Simulation summary

compound  space group  system  method  remark  result
a-InGaZnO4  -  O atom (bonded to 1 In, 1 Ga and 2 Zn; to 1 Ga and 2 Zn without the defect; 2.83 Å from the defect) at interstitial H (charge -1; as H on metal; nearest metals In at 1.8 Å, Zn at 2.0 Å, In at 2.2 Å, In at 2.7 Å and Zn at 2.8 Å)  HSE06 on r2SCAN geometries  such values missed their lab check; a learned potential made the glass; usually not the lowest form at this charge  ¹⁷O quadrupolar coupling constant C_Q 3.50 MHz
rutile SnO2  P42/mnm  migration of the cobalt interstitial, path: the lowest for long-range travel along one line, charge +2  DFT-PBEsol  the supercell may bias an open shell's anisotropy; not checked against measurements  lowest principal value of the migration dipole tensor, P_saddle − ⟨P_ground⟩ with the ground state averaged over its orientations (positive when it dilates the lattice) 1.5 eV; intermediate principal value of the saddle-point elastic dipole tensor relative to the orientation-averaged ground state (positive = expansive) 1.5 eV; largest eigenvalue of ΔPij = Pij(saddle) − ⟨Pij(ground state)⟩ averaged over orientations (positive for lattice expansion) 2.3 eV
Mo(110), with half a layer of O in threefold hollows (2×1)  -  surface Mo atom (bonded to 2 O and 10 Mo, and to O of the adsorbate; 1.1 Å below the adsorbate-free surface's top heavy atom) beside reacted SiMe3(OMe) (split into C3H9Si (on O) and CH3O (on Mo)), coverage 0.89 per nm²  PBEsol ΔSCF on r2SCAN+rVV10 geometries  its lab check passed, but had no case like this; other products may be lower  Mo 3d5/2 XPS peak position on a Fermi-referenced binding-energy scale calibrated with one measured line 228.32 eV; binding energy offset of the molybdenum 3d5/2 photoemission peak from the substrate's own peak 0.42 eV
the reaction cyclo[C(CH2CH3)(SiI3)CHCHCHCH]* → cyclo[C(CH2CH3)(SiI2)CHCHCHCH]* + I* on Si-terminated IrSi(011) (axes b < a < c)  -  -  optB88-vdW//rev-vdW-DF2  not checked against measurements  reaction energy E_rxn, non-interacting separate adsorbates -2.14 eV